Simulation summary

When the 121Sb Mössbauer spectrum of As1 Cd1 O6 Sb1 (P-31c) is calculated with DFT (r2SCAN), the δIS (Sb, rel. to InSb) is 7.92 mm/s, the quadrupole coupling eQV_zz at the Sb site is -2.86 mm/s, the main component Vzz of the EFG tensor at Sb is 6.52 ×10²¹ V/m² and the quadrupole asymmetry parameter for antimony is 0.00.
We ran DFT (r2SCAN) on the 121Sb Mössbauer spectrum of Rh1 Sb3 Zr5 (P6₃/mcm) and found that its δIS (Sb, rel. to InSb) is 1.81 mm/s, its quadrupole coupling eQV_zz at the Sb site is -2.40 mm/s, its main component Vzz of the EFG tensor at Sb is 5.47 ×10²¹ V/m² and its quadrupole asymmetry parameter for antimony is 0.13.